Computed values

SCAN predicts that Sc<sub>3</sub>NiGa<sub>2</sub>Al<sub>3</sub> [P-62m] has a volume per atom of 17 Å³ per atom. HSE06 predicts that MnPt<sub>5</sub> [Cmmm] ((010) biaxial strain, ε = -2%) has a volume per atom of 15 Å³ per atom. CAM-B3LYP predicts that InAl<sub>2</sub>P<sub>2</sub>Bi [I-4m2] has a calculated E<sub>g</sub> (direct) of 3.817 eV. PBEsol+D3 predicts that Cs<sub>2</sub>BaSrCl<sub>6</sub> [P4/m] (remark: doubtful: the cell and its end members may not have kept one structure) has an enthalpy of mixing ΔH<sub>mix</sub> from the P4/mbm end members CsSrCl<sub>3</sub> and CsBaCl<sub>3</sub> of 4.211 meV atom⁻¹. PBEsol predicts that Cd<sub>3</sub>Zn<sub>3</sub>S<sub>2</sub>Te<sub>4</sub> [P3m1] (under +1.12% shear between [1-100] and [0001]) has a strain energy of 0.147 meV atom⁻¹ and a tangential stress of 0.157 GPa. BEEF-vdW gives Co<sub>2</sub>NiAl<sub>3</sub> [C2/m] a volume per atom of 12 Å³ per atom. HSE12s+SOC predicts that In<sub>3</sub>GaAlSb<sub>5</sub> [R3m] (under +4.5% shear between [0001] and [1-100]) has a strain energy of 4.954 meV atom⁻¹ and a tangential stress of 1.078 GPa. r2SCAN gives LaYPt2 [Amm2] (+1.6% biaxial strain in the (001) plane) (remark: without LO-TO splitting) a maximum zone-center phonon frequency (no LO-TO splitting) of 152 1/cm. HSE06 gives Sc<sub>2</sub>N [P6<sub>3</sub>mc] a mean density of states in a window of roughly ±0.2 eV centred on E<sub>F</sub> of 0.521 states/eV per atom. PET-OMat-S (machine-learned potential) gives BaAgI<sub>3</sub> [C2/m] a Voigt–Reuss–Hill shear modulus of 6.57 GPa, an E<sub>VRH</sub> of 17.45 GPa, a Hill-averaged Poisson ratio of 0.328, a polycrystalline longitudinal sound velocity of 2.298 km s⁻¹, a shear sound speed (polycrystalline) of 1.163 km s⁻¹ and an elastic Debye temperature θ<sub>D</sub> of 111.0 K. evGW@r²SCAN predicts that ZnCd3SSe2Te [Cm] has a calculated energy gap of 1.7 eV. r2SCAN predicts that In2NbVO8 [P2] has a mean nearest-neighbour (NN) distance of niobium for a coordination number of 6 of 1.997 angstrom and a mean nearest-neighbour (NN) distance of vanadium for a coordination number of 6 of 1.909 angstrom. PBEsol predicts that CrB-type nickel monoboride (under +6.75% shear between [100] and [010]) (remark: without LO-TO splitting) has a maximum zone-center phonon frequency (no LO-TO splitting) of 788 1/cm. PET-OMat-S (machine-learned potential) predicts that Ba<sub>2</sub>BiNbO<sub>6</sub> [R-3] ((0001) biaxial strain, ε = -2%) has a strain energy of 8.344 meV atom⁻¹ and an avg. in-plane stress (+ = tension) of -3.996 GPa. MS1 gives C15 TiCo<sub>2</sub> [Fd-3m] a mean density of states in a window of roughly ±0.2 eV centred on E<sub>F</sub> of 1.335 states/eV per atom. PET-OMat-S (machine-learned potential) gives Ba<sub>2</sub>CrSbO<sub>6</sub> [Fm-3m] ((111) in-plane biaxial strain of +1.5%, no out-of-plane cell relaxation) a strain energy of 6.286 meV atom⁻¹ and an avg. in-plane stress (+ = tension) of 4.733 GPa.